First-principles data

SiF₂ on α-cristobalite SiO₂(101) with 4.9 single silanols per nm², coverage 0.61 per nm², intact by ωB97M-V//r²SCAN+rVV10 (remark: the same calculation in r2SCAN+rVV10 missed its lab check; at best metastable, as a reacted form is lower in r2SCAN+rVV10) -> Ead (negative values indicate attraction to the surface) -0.72 eV